DFT results

Task: estimate the RPBE//rev-vdW-DF2 result for SiH3 adsorbed on Ru(0001) precovered with 1.3 hfac per nm² (1.59 nm² cell, hfac: hexafluoroacetylacetonate) (remark: the same calculation in rev-vdW-DF2 missed its lab check on clean surfaces; the clean surface's cell may differ in width).
Answer: ΔE$_{ads}$ relative to the clean surface (positive = weaker adsorption) 0.03 eV